{"formula": "dissociation of SiCl2* into SiCl* and Cl* on the Si-terminated HfSi(210) surface (lattice parameters b < c < a)", "xc": "rev-vdW-DF2", "transition-state Si–Cl bond length for the bond being broken [Å]": 2.88, "ν_imag of the transition state (magnitude, slab frozen) [cm-1]": 74, "Bader charge on the adsorbate in the transition state (net) [e]": -0.92, "ZPVE correction to the forward barrier height [eV]": -0.01}